Computed values

Within r2SCAN+rVV10, the (110) surface plane of ZnMg$_{2}$As$_{2}$ (Ibca, #73) is found to have a surface energy of 0.8 J/m².
Within DFT-r2SCAN, the (041) surface of Hf2Rh5Ga (Pbam) is found to have a surface energy of 2.2 J/m².
Within DFT-r2SCAN, the (101) surface plane of MnMoV$_{4}$ (P4/mmm, #123) is found to have a surface energy of 2.7 J/m².
Within r2SCAN+U+rVV10, the (112) surface plane of PtLa$_{4}$O$_{8}$ (Cmmm, #65) is found to have a surface energy of 1.0 J/m².